Calculated properties

formula  symmetry  system  method  double donor level (2+/+) above E_v [eV]  donor level (+/0) above E_v [eV]
wurtzite aluminum nitride  P6₃mc  Ca-S pair (Ca_Al–S_N)  PBE0  0.55  1.13